When tetragonal BiCoO3 (P4mm, No. 99) is calculated with r2SCAN+U and HSE06 (remark: signs depend on the cell's orientation), the piezoelectric stress coefficient (e15) is 3.86 C/m², the piezoelectric stress coefficient (e31) is 1.44 C/m² and the piezoelectric stress coefficient (e33) is 1.67 C/m².